crystal, case, method, remark, E_vac(with adsorbate) − E_vac(without adsorbate) [eV]
hydroxyl-covered monoclinic HfO2(-111) with OH densities of 2.3 nm⁻² (terminal) and 2.3 nm⁻² (bridging), "reacted SiMe2Cl2 (split into C2H6ClSi (on Hf and O) and Cl (on Hf)), surface coverage 0.76 nm⁻²", r2SCAN on r2SCAN+rVV10 geometries, other products may be lower, -0.07
"GaN(10-10), with one NH2 on each top Ga and one H on each top N", "intact adsorbed HfCl4, coverage 1.01 per nm²", r2SCAN on r2SCAN+rVV10 geometries, -, 2.06
"(100)-oriented Si0.5Ge0.5 with a bare surface (tilted dimers, p(2×2) superstructure)", "intact adsorbed SiH2I2, surface coverage 0.82 nm⁻²", r2SCAN on r2SCAN+rVV10 geometries, "one random arrangement of the alloy; at best metastable, as a reacted form is lower", -0.51
"F- and NH-terminated amorphous Si3N4 (4.3 and 4.3 per nm², respectively)", "adsorbed atomic O, surface coverage 0.86 nm⁻²", r2SCAN on r2SCAN+rVV10 geometries, "one small patch, and a learned potential made the glass; the surface is metastable, as it has a lower form; a bond of the surface opens", 0.19
(101) surface of α-cristobalite SiO2 with a single-silanol density of 4.9 nm⁻², "adsorbed product of the step O-SiHCl2* + NH3 → O-SiHCl(NH2)* + HCl (earlier: SiHCl3 binds at O-H and loses Cl as HCl), surface coverage 0.61 nm⁻²", r2SCAN on r2SCAN+rVV10 geometries, the product may have lower forms, -0.32
"hydroxylated monoclinic ZrO2(-111), with 4.5 bridging OH per nm²", "intact adsorbed trisilylamine, coverage 0.75 per nm²", r2SCAN on r2SCAN+rVV10 geometries, -, 0.39
bare (1-102) surface of α-Al2O3, "intact adsorbed pyridine, surface coverage 0.82 nm⁻²", r2SCAN on r2SCAN+rVV10 geometries, -, -1.14
"a-Si2N2O carrying 1.7 NH2, 3.4 OH and 3.4 NH groups per square nanometre", "intact adsorbed AlMe3, surface coverage 0.85 nm⁻²", r2SCAN on r2SCAN+rVV10 geometries, "one small patch, and a learned potential made the glass; the surface is metastable, as it has a lower form", 0.64